Simulation summary

r2SCAN meta-GGA run on Sc8SnSi3N2 in Amm2 finished: volume = 18.6 Å³ per atom
r2SCAN meta-GGA run on ordered Hg0.4Zn0.6S in R3m, rhombohedral, -1% strain applied along the [1-100] axis finished: energy relative to the unstrained cell = 0.433 meV/atom, uniaxial stress, positive in tension = -0.626 GPa